Calculated properties

compound  symmetry  case  functional  remark  result
zinc-blende Si0.5Ge0.5  #216  Co atom occupying a Si lattice site, ordered alloy, -2 charge state, S = 3/2, approximately T_d symmetry  HSE06  -  integrated spin density summed over all Co sites 2.46 electrons; integrated spin density summed over all Ge sites 0.28 electrons; integrated spin density summed over all Si sites 0.27 electrons
tetragonal HfSiO4  #141  Co atom occupying a Hf lattice site, +1 charge state, S = 3, near-C1 symmetry  PBEsol on HSE06 geometries  a lower, rearranged state exists; the ground state is unsure  integrated spin density summed over all Co sites 3.07 electrons; integrated spin density summed over all Hf sites -0.01 electrons; integrated spin density summed over all O sites 2.92 electrons; integrated spin density summed over all Si sites 0.02 electrons
cubic MgO  #225  Co atom occupying a Mg lattice site, charge -1, spin 1, about Oh symmetry  r2SCAN on HSE06 geometries  -  integrated spin density summed over all Co sites 1.88 electrons; integrated spin density summed over all Mg sites -0.01 electrons; integrated spin density summed over all O sites 0.12 electrons